## precursor complex for the gas-phase MoOF4 + SiF2 → MoO(SiF3)F3 insertion, singlet
PBE0-D3(BJ)//ωB97X-D3(BJ) results
remark: not checked against measurements
enthalpy at 298 K relative to the separated reactants: -27.6 kJ/mol

## tetragonal YRh2Si2 (I4/mmm, no. 139), r2SCAN structure
r²SCAN+SOC + Boltzmann transport with a constant mean free path results
remark: the same calculation in r2SCAN missed its lab check
apparent carrier density from the size of the mean Hall coefficient at 295 K: 1.65 ×10²² cm⁻³
Hall mobility at 295 K per nm of mean free path: 2.41 cm²/(V s)